CsCl-type CoZr / BLYP / magnetization M: 0.47 μ_B/atom